- Cd$_6$S$_3$Te$_2$Se in P31m, no. 157: PET-OMAD-S (machine-learned potential) (remark: without LO-TO splitting) highest zone-center phonon 261 cm-1
- NaHg2 in P6/mmm: PBE (remark: without LO-TO splitting) highest zone-center phonon 108 cm-1
- InAlPAs in R3m, no. 160, +4.5% shear strain between [1-100] and [0001]: PBE (remark: without LO-TO splitting) highest zone-center phonon 370 cm-1
- Pb$_3$Zr$_2$Se$_7$ in I4/mmm, no. 139: PET-OMat-S (machine-learned potential) (remark: without LO-TO splitting) highest zone-center phonon 237 cm-1